DFT results

According to optB88-vdW, rhombohedral WMoLu₂N₆ (space group R3) (remark: doubtful: it includes the strain energy of another functional's geometry) has a formation energy of -1.37 eV atom⁻¹. At the DFT (PBEsol) level, tetragonal Cr₂B (space group I4/mcm) (uniaxial [001] strain of +2%, laterally clamped) shows an optical reflectivity at a wavelength of 589 nm of 59.30 %, an index of refraction at 589 nm of 3.707, a k at 589 nm of 3.779, an index of refraction at 193 nm of 1.328 and a k at 193 nm of 2.350. At the r2SCAN+rVV10 level, tetragonal Rh₃P₂ (space group P4̄m2) shows a calculated band gap Eg of 0.00 eV. According to r2SCAN meta-GGA, rhombohedral CrMnF₆ (space group R3̄) has a net magnetic moment μ of 0.88 μ_B/atom. At the DFT (PBEsol) level, trigonal MgEu₂H₆ (space group P3̄m1) shows a volume of 10.8 Å³ per atom. According to revM06, monoclinic Bi₃SbS₃ (space group P2₁/m) has a calculated minimum vertical band gap of 2.377 eV. At the SCAN0 level, rhombohedral Zn₂HgS₂Se (space group R3m) shows a calculated band gap Eg of 1.86 eV. At the DFT (PBEsol) level, La2Ni4GaAl3 (space group P-4m2) shows a frequency of the lowest Γ-point optical mode (negative values denote imaginary frequencies) of -27.10 cm-1.